Simulation summary

ωB97X-D3(BJ) (ωB97X-V for some structures) run on the gas-phase oxidative addition Ru(cymene) + H2O → RuH(cymene)(OH), cymene: p-cymene finished: entropy change from separated reactants to the transition state on the singlet potential energy surface at 298 K and 1 bar = -163.9 J/(mol K), ZPVE term in the enthalpy barrier for the singlet channel with respect to infinitely separated reactants = -0.2 kJ mol⁻¹
ωB97X-D3(BJ) run on gas-phase silylation Nb((CH3)3CN)(N(CH3)2)3 + Si2H6 → Nb((CH3)3CN)(N(CH3)2)2(SiH3) + SiH3N(CH3)2 finished: entropy change from separated reactants to the transition state on the singlet potential energy surface at 298 K and 1 bar = -205.6 J/(mol K), ZPVE term in the enthalpy barrier for the singlet channel with respect to infinitely separated reactants = 13.6 kJ mol⁻¹
ωB97X-D3(BJ) run on gas-phase reaction Si(CH3)2(N(CH3)2)2 + Si(NH2)(OSiH3)3 → Si(CH3)2(N(CH3)2)(NHSi(OSiH3)3) + HN(CH3)2, second reactant: a molecular model of an amino group on oxide; surface modeled: silicon oxynitride finished: entropy change from separated reactants to the transition state on the singlet potential energy surface at 298 K and 1 bar = -241.3 J/(mol K), ZPVE term in the enthalpy barrier for the singlet channel with respect to infinitely separated reactants = 12.9 kJ mol⁻¹
ωB97X-D3(BJ) run on the gas-phase ligand exchange Mo(N(CH3)2)4 + SiH2Cl2 → Mo(N(CH3)2)3Cl + SiH2ClN(CH3)2 finished: entropy change from separated reactants to the transition state on the singlet potential energy surface at 298 K and 1 bar = -192.2 J/(mol K), ZPVE term in the enthalpy barrier for the singlet channel with respect to infinitely separated reactants = 8.7 kJ mol⁻¹
ωB97X-D3(BJ) run on homogeneous gas reaction in which ZrCl4 and Zn(C2H5)2 swap ligands to yield Zr(C2H5)Cl3 and Zn(C2H5)Cl finished: entropy change from separated reactants to the transition state on the singlet potential energy surface at 298 K and 1 bar = -184.4 J/(mol K), ZPVE term in the enthalpy barrier for the singlet channel with respect to infinitely separated reactants = 3.5 kJ mol⁻¹
ωB97X-D3(BJ) run on the gas-phase abstraction Rh(Me-amd)(CO)2 + H → Rh(CH3NC(CH2)NCH3)(CO)2 + H2, Me-amd: N,N'-dimethylacetamidinate finished: activation entropy ΔS‡ at 298 K and 1 bar for the doublet pathway from isolated reactants = -106.9 J/(mol K), zero-point energy correction to the activation enthalpy from separated reactants (doublet pathway) = -6.5 kJ mol⁻¹
ωB97X-D3(BJ) run on gas-phase oxidative addition Rh(C2H4)Cp + CH3CH2I → Rh(C2H4)(C2H5)CpI finished: entropy change from separated reactants to the transition state on the singlet potential energy surface at 298 K and 1 bar = -181.3 J/(mol K), ZPVE term in the enthalpy barrier for the singlet channel with respect to infinitely separated reactants = 2.2 kJ mol⁻¹
ωB97X-D3(BJ) run on gas-phase HCl activation by Mo(CO)5 through oxidative addition to yield MoHCl(CO)5 finished: entropy change from separated reactants to the transition state on the singlet potential energy surface at 298 K and 1 bar = -131.6 J/(mol K), ZPVE term in the enthalpy barrier for the singlet channel with respect to infinitely separated reactants = -1.5 kJ mol⁻¹